| compound | case | theory | remark | ¹⁷O quadrupolar coupling constant C_Q [MHz] |
|---|---|---|---|---|
| InGaZnO4 in the amorphous phase | O atom (bonded to 2 In and 1 Ga; 2.73 Å from the defect) at interstitial H (charge +1; as a hydroxyl; nearest metals In at 2.4 Å, Zn at 2.5 Å, Zn at 2.6 Å, In at 2.6 Å and Ga at 2.7 Å) | LAK on r2SCAN geometries | such values missed their lab check; a learned potential made the glass | 3.03 |